DFT results

Cu₄IBr₂Cl (P4̄2m)
functional: r2SCAN+rVV10
density: 5.34 g/cm³
cohesive energy: 3.11 eV/atom

Li₃YSb₂ (P3̄m1), nonmagnetic calculation
functional: r2SCAN
volume: 21.3 Å³ per atom

TaRhSn (P6̄2c)
functional: r2SCAN
net moment: 0.00 μB per atom

Cd2Ni3F15 (R3)
functional: r2SCAN+U
energy of formation: -1.88 eV per atom

BaLuCuSe₃ (Cmcm)
functional: r2SCAN
energy to give off solid Se: 1.16 eV per Se atom
mass that the first step gives off as Se: 6.4 %

Cs2MnFeH6 (I4/mmm)
functional: r2SCAN
net moment: 0.00 μB per atom

Sr(OH)₂·H₂O (Pm)
functional: HSE06
calculated least direct gap: 6.49 eV

EuGeF₆ (R3̄m)
functional: r2SCAN+rVV10
volume: 12.2 Å³ per atom